{"formula": "SrMoF5", "sg": "C2/c", "xc": "r2SCAN+U", "rms displacement of Sr along the a axis at 298 K [angstrom]": 0.089, "RMS atomic displacement (Sr, b axis, 298 K) [angstrom]": 0.097, "rms vibrational amplitude of strontium in the c direction at 298 K [angstrom]": 0.099, "rms displacement of Mo along the a axis at 298 K [angstrom]": 0.083, "RMS atomic displacement (Mo, b axis, 298 K) [angstrom]": 0.088, "rms vibrational amplitude of molybdenum in the c direction at 298 K [angstrom]": 0.082}
{"formula": "BaZnOTe", "sg": "P6_3mc", "xc": "r2SCAN+rVV10", "rms vibrational amplitude of barium in the c direction at 298 K [angstrom]": 0.127, "Ba RMS displacement ⊥ c at 298 K [angstrom]": 0.108, "rms vibrational amplitude of zinc in the c direction at 298 K [angstrom]": 0.105, "Zn RMS displacement ⊥ c at 298 K [angstrom]": 0.128, "rms vibrational amplitude of oxygen in the c direction at 298 K [angstrom]": 0.106, "O RMS displacement ⊥ c at 298 K [angstrom]": 0.122}
{"formula": "Cs2Mn3Se4", "sg": "Ibam", "xc": "r2SCAN+rVV10", "rms displacement of Se along the a axis at 298 K [angstrom]": 0.117, "RMS atomic displacement (Se, b axis, 298 K) [angstrom]": 0.117, "rms vibrational amplitude of selenium in the c direction at 298 K [angstrom]": 0.119}
{"formula": "BaSrMn2O5", "sg": "P4/mmm", "xc": "r2SCAN+U", "rms vibrational amplitude of barium in the c direction at 298 K [angstrom]": 0.085, "Ba RMS displacement ⊥ c at 298 K [angstrom]": 0.069, "rms vibrational amplitude of strontium in the c direction at 298 K [angstrom]": 0.070, "Sr RMS displacement ⊥ c at 298 K [angstrom]": 0.067, "rms vibrational amplitude of manganese in the c direction at 298 K [angstrom]": 0.062, "Mn RMS displacement ⊥ c at 298 K [angstrom]": 0.056}
{"formula": "CsGdMnSe3", "sg": "Cmcm", "xc": "r2SCAN+rVV10", "rms displacement of Cs along the a axis at 298 K [angstrom]": 0.138, "RMS atomic displacement (Cs, b axis, 298 K) [angstrom]": 0.130, "rms vibrational amplitude of cesium in the c direction at 298 K [angstrom]": 0.190, "rms displacement of Gd along the a axis at 298 K [angstrom]": 0.089, "RMS atomic displacement (Gd, b axis, 298 K) [angstrom]": 0.128, "rms vibrational amplitude of gadolinium in the c direction at 298 K [angstrom]": 0.088}
{"formula": "Li4As2O7", "sg": "P-1", "xc": "r²SCAN", "rms displacement of O along the a axis at 298 K [angstrom]": 0.105, "RMS atomic displacement (O, b axis, 298 K) [angstrom]": 0.107, "rms vibrational amplitude of oxygen in the c direction at 298 K [angstrom]": 0.102}
{"formula": "AgScP2O7", "sg": "P2_1/c", "xc": "r²SCAN", "rms displacement of Ag along the a axis at 298 K [angstrom]": 0.108, "RMS atomic displacement (Ag, b axis, 298 K) [angstrom]": 0.200, "rms vibrational amplitude of silver in the c direction at 298 K [angstrom]": 0.194, "rms displacement of Sc along the a axis at 298 K [angstrom]": 0.077, "RMS atomic displacement (Sc, b axis, 298 K) [angstrom]": 0.077, "rms vibrational amplitude of scandium in the c direction at 298 K [angstrom]": 0.072}
{"formula": "KOH·H2O", "sg": "P2_1/c", "xc": "r²SCAN", "rms displacement of K along the a axis at 298 K [angstrom]": 0.150, "RMS atomic displacement (K, b axis, 298 K) [angstrom]": 0.149, "rms vibrational amplitude of potassium in the c direction at 298 K [angstrom]": 0.150, "rms displacement of O along the a axis at 298 K [angstrom]": 0.154, "RMS atomic displacement (O, b axis, 298 K) [angstrom]": 0.163, "rms vibrational amplitude of oxygen in the c direction at 298 K [angstrom]": 0.156}